Calculated properties

When trigonal Br4 I2 Sn3 (P3̄m1) (+1% biaxial strain in the (0001) plane) is calculated with rev-vdW-DF2, the electron effective mass m* is 0.51 m₀. When rhombohedral Ba2 La1 O6 Ta1 (R3̄) (-0.75% uniaxial strain along [1-100]) is calculated with HSE06, the mean atomic volume is 16.1 Å3/atom.